## C$_{2}$LaNY$_{2}$ (P-3m1), under biaxial strain of +1% in the (0001) plane
PET-OMAD-S (machine-learned potential) results
average volume per atom: 16.8 Å^3/atom

## CuMg$_{2}$Ni (P4/mmm)
DFT (r2SCAN) results
phonon-induced electrical resistivity parallel to the basal plane at room temperature: 5.717 μΩ·cm
e-ph resistivity at room temperature (I ∥ c): 5.985 μΩ·cm
electron-phonon coupling constant λ: 0.217
electron mean free path (EMFP) at room temperature: 16.48 nm

## FrLuS$_{2}$ (P6$_{3}$/mmc)
DFT (r2SCAN) results
remark: without LO-TO splitting
ω$_{max}$(Γ): 286 cm^-1

## Bi$_{2}$NaO$_{6}$Sc (R3), under biaxial strain of +1.5% in the (0001) plane
DFT (r2SCAN) results
lowest zone-center optical phonon frequency (negative if imaginary): 108.3 cm^-1